Calculated properties

When TiPt2Ni in I-4m2 is calculated with DFT-PBEsol, the resistivity ρ at 300 K is 23.4 μΩ-cm.
When Hf2ZrVN2 in Pm (on the lattice of Hf2TiVN2) is calculated with DFT-PBEsol, the resistivity ρ at 300 K is 31.0 μΩ-cm.
We ran DFT (r2SCAN) on Mg2LaInSi in I4mm and found that its resistivity ρ at 300 K is 64.5 μΩ-cm.
We ran DFT (r2SCAN) on PdAuAg in I4mm and found that its resistivity ρ at 300 K is 2.5 μΩ-cm.